DFT-HSE06 gives a sheet of MoWP2Br2 (remark: doubtful: it includes the strain energy of another functional's geometry) an energy of mixing from MoPBr and WPBr as such sheets of -3.312 meV/atom.